Simulation summary

With r2SCAN+rVV10, we obtain for antipolar orthorhombic (Pbca) ZrO2 with Mg on 6.25% of the cation sites and Nb on 12.5% of the cation sites (stress-free, one quasi-random Zr26Nb4Mg2O64 cell) a Bader charge of Nb (average) of 2.87 e, a Bader charge of Zr (average) of 2.69 e, a Bader charge of Mg (average) of 1.78 e and a Bader charge of O (average) of -1.33 e.